We ran hybrid DFT (HSE06) on the (2̄21) twin boundary in m-HfO₂ (remark: from thin grains and few k-points, so it can be tenths of an eV off; may depend on the cell's size) and found that its calculated band gap is 5.82 eV, its highest occupied level relative to the bulk valence band maximum is -0.11 eV and its lowest empty level relative to the bulk conduction band minimum is 0.02 eV.
We ran DFT (r2SCAN) on brittle cleavage parallel to the (112̄0) crystallographic plane of Al₂O₃ (R3̄c, #167) (corundum structure, cleaved between layers 0.54 Å apart, both surfaces O-terminated) (remark: on a k-mesh that may miss the band edges) and found that its calculated band gap (at a rigid opening of 1.4 Å) is 3.14 eV, its calculated band gap (at a rigid opening of 1.9 Å) is 2.66 eV, its calculated band gap (at a rigid opening of 2.6 Å) is 2.44 eV and its calculated band gap (at a rigid opening of 3.6 Å) is 2.42 eV.
When GaN (P6₃mc, #186) (hexagonal wurtzite, tensile loading parallel to [0001], cell otherwise free to deform) is calculated with HSE06 on r²SCAN geometries (remark: on a coarse k-mesh that may miss the band edges), the band gap (at r2SCAN's highest stress) is 1.70 eV.
When the Σ5 (310)[001] symmetric tilt grain boundary in diamond-cubic Si is calculated with hybrid DFT (HSE06) (remark: from thin grains and few k-points, so it can be tenths of an eV off), the calculated band gap is 1.50 eV, the highest occupied level relative to the bulk valence band maximum is -0.22 eV and the lowest empty level relative to the bulk conduction band minimum is 0.14 eV.
When the Σ3 (771)/(113)[1-10] asymmetric tilt grain boundary in diamond-cubic C is calculated with DFT (PBEsol) (remark: from thin grains and few k-points, so it can be tenths of an eV off; the two grains' band edges are offset, which narrows the gap; a lower structure may exist; may depend on the cell's size), the calculated band gap is 1.58 eV.
We ran DFT (r2SCAN) on an ordered alloy with gallium at a site fraction x = 1/6 on the aluminum sublattice of AlN (P6₃mc, #186) (wurtzite phase, neutral Al₅GaN₆ cell with P31m symmetry, under uniaxial tensile stress in the [0001] direction) (remark: on a coarse k-mesh that may miss the band edges) and found that its band gap (from the highest filled to the lowest empty level, so zero if the guest adds carriers, at r2SCAN's highest stress) is 2.66 eV.
When the Σ5 (210)[001] symmetric tilt grain boundary in rock-salt MgO is calculated with hybrid DFT (HSE06) (remark: from thin grains and few k-points, so it can be tenths of an eV off), the calculated band gap is 5.22 eV, the highest occupied level relative to the bulk valence band maximum is 0.02 eV and the lowest empty level relative to the bulk conduction band minimum is -1.29 eV.
We ran DFT (r2SCAN) on brittle cleavage parallel to the (111) crystallographic plane of CdTe (F4̄3m, #216) (interlayer spacing 2.84 Å at the cut, Cd termination on one face and Te on the other) (remark: on a k-mesh that may miss the band edges) and found that its calculated band gap (at a rigid opening of 1.05 Å) is 0.09 eV, its calculated band gap (at a rigid opening of 1.4 Å) is 0.00 eV, its calculated band gap (at a rigid opening of 1.9 Å) is 0.00 eV, its calculated band gap (at a rigid opening of 2.6 Å) is 0.00 eV and its calculated band gap (at a rigid opening of 3.6 Å) is 0.00 eV.
We ran G₀W₀@r²SCAN on free-standing monolayer BiOCl and found that its calculated band gap is 4.82 eV.
When LiTaO3 (R3c) (LiNbO3-type structure, in compression along [10-10], other stresses relaxed) is calculated with DFT (r2SCAN) (remark: past the first instability in r2SCAN; on a coarse k-mesh that may miss the band edges), the band gap (at r2SCAN's highest stress) is 2.97 eV.
We ran HSE06 on r²SCAN geometries on Ge (Fd3̄m, #227) (under (111)[1̄1̄2] shear, all other stress components relaxed) (remark: past the first instability in r2SCAN; on a coarse k-mesh that may miss the band edges) and found that its band gap (at r2SCAN's highest stress) is 0.00 eV.
We ran DFT (r2SCAN) on the beta-Ga₂O₃ (401) twin GB (remark: from thin grains and few k-points, so it can be tenths of an eV off; the two grains' band edges are offset, which narrows the gap) and found that its calculated band gap is 2.48 eV.